crystal & theory & remark & result \\
\hline
orthorhombic ScSi(001) on top of cubic PdGa(100) & r2SCAN+rVV10 & - & separation work 2.22 J/m2; smallest cross-interface atomic separation 2.29 Å; work function difference (film minus the substrate) -0.883 eV \\
orthorhombic V$_3$B$_4$(001)/hexagonal Si$_3$N$_4$(10$\bar{1}$0) & r2SCAN+rVV10 with HSE06 band edges & this method failed a lab check: a barrier's change between two metals on one substrate & barrier height Φ$_{Bn}$ 3.25 eV; barrier height Φ$_{Bp}$ 2.54 eV \\